Computed values

We ran MACE-MPA-0 (machine-learned potential) on the (110) facet of CrFeB₈ (space group P2/m, monoclinic) (t_film = 5.0 Å) and found that its surface energy γ is 1.97 J/m².

When the (001) facet of AgP₂ (space group P2₁/c, monoclinic) (t_film = 10.7 Å) is calculated with GGA-PBEsol, the surface energy γ is 1.10 J/m².

When the (110) facet of Li₃Cd (space group Fm3̄m, cubic) (t_film = 13.9 Å) is calculated with LDA, the surface energy γ is 0.85 J/m².

When the (100) facet of Ag₂GeS₃ (space group Cmc2₁, orthorhombic) (t_film = 17.5 Å) is calculated with PET-MAD-S 1.6 (machine-learned potential), the surface energy γ is 0.17 J/m².

When the (112̄0) facet of WC-type NbN (space group P6̄m2, hexagonal) (t_film = 10.2 Å) is calculated with PW91 (remark: doubtful: it includes the strain energy of another functional's geometry), the surface energy γ is 3.04 J/m².

When the (100) facet of NaAg₂SbS₄ (space group I4̄2m, tetragonal) (t_film = 9.1 Å) is calculated with LDA, the surface energy γ is 0.44 J/m².

When the (001) facet of ordered Ge₀.₅Si₀.₅O₂ (space group C2, monoclinic) (t_film = 6.3 Å) is calculated with rigid-ion Morse (force field) (remark: doubtful), the surface energy γ is 1.76 J/m².

We ran GGA-PBE on the (11-20) surface of layered hexagonal AlN (space group P63/mmc) (6.6 Å film) and found that its surface energy γ is 1.98 J/m².